Calculated properties

r²SCAN+rVV10 gives orthorhombic dicesium telluride (Cs2Te) (space group Pnma, orthorhombic) a density of 4.48 g/cm³, an energy above competing phases of -164 meV/atom and a cohesive energy of 2.61 eV/atom. In experiments on it, the density is 4.3 g/cm³ (pycnometric). r²SCAN+rVV10 predicts that rhombohedral RbScTeS (space group R-3m, rhombohedral) has a density of 4.22 g/cm³, an energy above competing phases of 53 meV/atom and a cohesive energy of 4.34 eV/atom. r²SCAN predicts that RbHf2TaN4 (space group P63mc) has an energy of formation of -1.40 eV/atom. r²SCAN+rVV10 predicts that rhombohedral K2Na6ThTe6 (space group R-3, rhombohedral) has a bulk modulus of 26 GPa. r²SCAN gives hexagonal Zr6Hg6C5 (space group P-6m2, hexagonal) an energy of formation of -0.64 eV/atom. r²SCAN gives tetragonal Ni2Sn5 (space group I4/m, tetragonal) a net moment of 0.00 μB/atom. r²SCAN gives monoclinic ordered Ta0.8Nb0.2Re (space group Pm, monoclinic) a net moment of 0.00 μB/atom. rev-vdW-DF2 gives hexagonal Ba2CuGa (space group P6_3/mmc, hexagonal) a density of 4.60 g/cm³, an energy above competing phases of 21 meV/atom and a states at Fermi level of 0.71 per eV per atom. r²SCAN gives monoclinic KLa4Zn2GeAsO5 (space group P2_1/m, monoclinic) an energy of formation of -2.43 eV/atom. r²SCAN predicts that the (001) surface of Lu2Os (space group I4/mmm) has a work function of 3.34 eV. the study of a defect (r²SCAN+rVV10, against HSE06's band edges) predicts that a N dopant on an O site (N_O) in monoclinic Zr2SnO5 (space group C2/c, monoclinic) has a defect's formation energy in mid-gap, under the growth that favours it of 1.60 eV. r²SCAN predicts that cubic Ba2Ta2O7 (space group Fd-3m, cubic) has a density of 7.69 g/cm³, an energy above competing phases of 159 meV/atom and a cohesive energy of 6.77 eV/atom.